Calculations on the PdRh2 (100) surface (I4/mmm) (5.4 Å film) with r²SCAN yield a vacuum work function of 4.75 eV. With r²SCAN, we obtain for Ga4PBiSb2 (P-42m) a bulk modulus K of 56 GPa.